Computed values

| Crystal | Symmetry | Theory | Remark | Energy relative to the ordered I4/mmm structure [meV atom⁻¹] |
|---|---|---|---|---|
| Ti$_6$CuRhPt$_4$ | Cmmm | hybrid DFT (HSE06) | doubtful: it includes the strain energy of another functional's geometry | -8.562 |
| Ti$_2$Ag | Cmcm | DFT (r2SCAN) | doubtful: it includes the strain energy of another functional's geometry | 148.4 |